Calculated properties

| Crystal | Case | Method | Remark | Harmonic wavenumber (intensity-weighted mean) [cm-1] |
|---|---|---|---|---|
| Si(111), with one H on each top Si atom | band of the bend of SiH bonded to three Si (8 modes per cell) at the reacting site after the step Si-H* + Hf(NEtMe)4 → Si-Hf(NEtMe)3* + HNEtMe, 1.2 nm² cell | GGA-PBEsol | the product may have lower forms | 591 |